* Al2SnSi3O11 [P1]: rVV10 lowest optical phonon at the zone centre (negative if imaginary) 62.89 cm⁻¹
* SrCa3Li2 [P4mm]: r2SCAN+SOC density of states within about 0.2 eV of the Fermi level 0.955 states/eV per atom
* TaZnAl [P4/nmm]: PBEsol phonon-limited resistivity at 300 K 22 μΩ cm
* tetragonal GeNi2Pd2Si [P4mm, tetragonal]: LAK volume 14 Å³ per atom
* monoclinic Si3Sn [P2/m, monoclinic], in the GeSi3 lattice: r²SCAN calculated band gap 0.0 eV
* trigonal AgF6GaSn [P3, trigonal]: RS-DDH calculated band gap 6.4 eV
* tetragonal As4CdPb2Zn [I-4, tetragonal]: PET-OMAD-S (machine-learned potential) formation energy 0.1 eV per atom
* tetragonal Ag2Cu2Te4Ti [I-42m, tetragonal], -1.5% isotropic strain within the (001) plane: r²SCAN volume 26 Å³ per atom